Calculated properties

Formula; Symmetry; Functional; Formation enthalpy [eV atom⁻¹]
tetragonal C1 Mo1 N1 Ti1; No. 119; PET-MAD-S 1.6 (machine-learned potential); -0.83
cubic Ag3 Co4 Si4; No. 217; MS2; 0.05